Within RPBE//rev-vdW-DF2, Al(CH3)2Cl(ads) on RuAl(100) (Al-term., 11.2 CO/nm² preadsorbed) (1.07 nm² surface supercell) (remark: a rough estimate, and no saddle) is found to have an energy to press the molecule through the layer, relative to the gas of 5.66 eV.

IrCl3 adsorbed on Si-terminated IrSi(011) (axes b < a < c) carrying 7.6 preadsorbed Cl per nm² (1.57 nm² surface supercell) was studied in rev-vdW-DF2 (remark: a rough estimate, and no saddle; the path's top lies elsewhere), where its energy to press the molecule through the layer, relative to the gas equals 1.56 eV.

H2 adsorbed on Ir(111) precovered with 7.8 Cl per nm² (1.03 nm² cell) was studied in optB88-vdW//rev-vdW-DF2 (remark: the search may have missed a lower arrangement of the layer; a rough estimate, and no saddle), where its energy to press the molecule through the layer, relative to the gas equals 0.19 eV.

Within r2SCAN+rVV10//rev-vdW-DF2, Al(CH3)3(ads) on Al3Ti(110) (Al-term., 3.6 CH3CH(CH3)O/nm² preadsorbed) (1.4 nm² surface supercell) (remark: a rough estimate, and no saddle) is found to have an energy to press the molecule through the layer, relative to the gas of 0.00 eV.

Within RPBE//rev-vdW-DF2, TaCl5(ads) on TaSi2(10-12) (Si-term., 6.5 CH3/nm² preadsorbed) (1.53 nm² surface supercell) (remark: a rough estimate, and no saddle; the path's top lies elsewhere) is found to have an energy to press the molecule through the layer, relative to the gas of 2.06 eV.

MoOCl4_ad on the Si termination of tetragonal MoSi2(112) already bearing I adatoms at an areal density of 5.6 nm⁻² (1.24 nm² surface supercell) was studied in rev-vdW-DF2 (remark: the search may have missed a lower arrangement of the layer; a rough estimate, and no saddle; the path's top lies elsewhere), where its energy to press the molecule through the layer, relative to the gas equals 0.43 eV.

Si2H6 on F-precovered Mo(321) (10.8 F/nm²) (1.11 nm² surface supercell) was studied in rev-vdW-DF2 (remark: a rough estimate, and no saddle; the path's top lies elsewhere), where its energy to press the molecule through the layer, relative to the gas equals 0.36 eV.

Within optB88-vdW//rev-vdW-DF2, Rh(CH2CHCH2)(CO)2 adsorbed on Si-terminated MnP-type RhSi(011) (axes b < a < c) precovered with 7.6 CH3 per nm² (1.58 nm² surface supercell) (remark: the search may have missed a lower arrangement of the layer; a rough estimate, and no saddle; the path's top lies elsewhere) is found to have an energy to press the molecule through the layer, relative to the gas of 0.38 eV.

Al(CH3)3 adsorbed on Rh(211) already carrying 7.5 CH3 adsorbates per square nanometre (1.07 nm² surface supercell) was studied in rev-vdW-DF2 (remark: a rough estimate, and no saddle), where its energy to press the molecule through the layer, relative to the gas equals 0.51 eV.

Within optB88-vdW//rev-vdW-DF2, adsorbed Si3H8 on Si-terminated NbSi2(10-12) carrying 9.1 pre-adsorbed Cl per nm² (1.53 nm² surface supercell) (remark: the layer has a lower arrangement that the search missed; the search may have missed a lower arrangement of the layer; may include a further rebuilding of the surface; a rough estimate, and no saddle) is found to have an energy to press the molecule through the layer, relative to the gas of 1.01 eV.